First-principles data

formula	case	method	remark	result
an isolated pair of neutral He and Ge atoms	lowest electronic state found, relative to the separate atoms	scalar-relativistic LDA	not checked against measurements	pair potential V(r) at r = 0.07 Å 7812.0 eV; pair potential V(r) at r = 0.1 Å 4581.9 eV; pair potential V(r) at r = 0.125 Å 3200.3 eV; pair potential V(r) at r = 0.15 Å 2335.1 eV; pair potential V(r) at r = 0.2 Å 1339.5 eV; pair potential V(r) at r = 0.25 Å 823.6 eV
isolated neutral N–Ga atom pair	lowest-energy electronic solution found, vs. two non-interacting atoms	scalar-relativistic PBE0	not checked against measurements	pair potential V(r) at r = 0.125 Å 10347.6 eV; pair potential V(r) at r = 0.15 Å 7453.9 eV; pair potential V(r) at r = 0.2 Å 4224.7 eV; pair potential V(r) at r = 0.25 Å 2637.4 eV; pair potential V(r) at r = 0.3 Å 1776.3 eV; pair potential V(r) at r = 0.35 Å 1242.0 eV